Simulation summary

The neutral gallium vacancy (V<sub>Ga</sub>) (site 1 of 2) in Ga3 In1 N4 (#25) (32-atom cell, μ<sub>i</sub> = μ<sub>i</sub>(pure element)) was studied in LDA (remark: doubtful: it includes the strain energy of another functional's geometry), where its formation energy equals 8.16 eV.

Within r²SCAN, the neutral oxygen vacancy (V<sub>O</sub>) in N1 O3 Y3 (#166) (28-atom cell, μ<sub>i</sub> = μ<sub>i</sub>(pure element)) is found to have a formation energy of 7.08 eV.

A neutral O vacancy (site 2 of 2) in Sc2PbZrO6 (R3) (30-atom cell, from the pure elements) was studied in HSE06, where its formation energy equals 5.57 eV.

A neutral Cu interstitial in Ga6AlPAs6 (R3m) (42-atom cell, from the pure elements) was studied in HSE06 (remark: doubtful: it includes the strain energy of another functional's geometry), where its formation energy equals 2.14 eV.

The neutral silicon vacancy (V<sub>Si</sub>) in Li1 Ru1 Si1 Ta1 (#216) (32-atom cell, μ<sub>i</sub> = μ<sub>i</sub>(pure element)) was studied in PBEsol, where its formation energy equals 5.11 eV.

Within r2SCAN+SOC, the neutral aluminum self-interstitial (Al<sub>i</sub>) in Al1 Ni6 Te2 (#8) (36-atom cell, μ<sub>i</sub> = μ<sub>i</sub>(pure element)) (remark: doubtful: it includes the strain energy of another functional's geometry) is found to have a formation energy of 0.38 eV.

The neutral rhodium vacancy (V<sub>Rh</sub>) in In2 Ir1 Rh1 (#123) (32-atom cell, μ<sub>i</sub> = μ<sub>i</sub>(pure element)) was studied in r²SCAN, where its formation energy equals 0.47 eV.

The neutral zirconium vacancy (V<sub>Zr</sub>) (6-fold site) in Hf2 N4 Zr3 (#164) (36-atom cell, μ<sub>i</sub> = μ<sub>i</sub>(pure element)) was studied in r²SCAN, where its formation energy equals 2.03 eV.